At the r2SCAN+rVV10 level, BaI4 (P21/c) shows a net magnetic moment μ of 0.00 Bohr magnetons per atom.

At the GGA-PBE level, BaCaOsH6 (F-43m) shows a net magnetic moment μ of 0.00 Bohr magnetons per atom.

According to r²SCAN, YZrCN (R3m) has a ρ of 6.15 g/cm³, a cohesion energy of 6.91 eV/atom and a density of states at the Fermi level of 0.067 per eV per atom.

At the r2SCAN+rVV10 level, PdTe$_5$Se$_3$ (P3m1) shows a net magnetic moment μ of 0.00 Bohr magnetons per atom.